Simulation summary

Y3Ru2Cu (space group P4/mmm) by r²SCAN → colour CIELAB (L*) 79, colour CIELAB (a*) -5, colour CIELAB (b*) 12, colour CIELAB (C*) 13
BiNi9TeS8 (space group P4/mmm) by r²SCAN → states at the Fermi level 0.48 per eV per atom
CsLaZn2Cl8 (space group R-3) by r2SCAN+rVV10 → distance to the next valence band 0.00 eV
LiCo5Al6 (space group Cmmm) by r²SCAN → mean Bader basin volume (Li) 2.8 Å³, mean Bader basin volume (Co) 19.7 Å³, mean Bader basin volume (Al) 6.4 Å³
KLi2UCl6 (space group C2/c) by r2SCAN+U → sizes of spin moments (with spin-orbit coupling, U) 2.61 μB, net spin moment (with spin-orbit coupling) 2.90 μB per formula unit
RbYSe2 (space group R-3m) by r2SCAN+rVV10 → field gradient Vzz (Se) -0.28 ×10²¹ V/m², field gradient's asymmetry (Se) 0.00
Ti4WGa3 (space group I4/mmm) by r²SCAN → absorption of a small sphere in water (400 to 700 nm) 9.7 μm²/μm³, absorption of a small sphere in water (700 to 1350 nm) 3.3 μm²/μm³
PbCdIn2Br6 (space group P4mm) by r2SCAN+rVV10 → hole mass (in the ab plane) 1.5 m_e, hole mass (along c) 0.54 m_e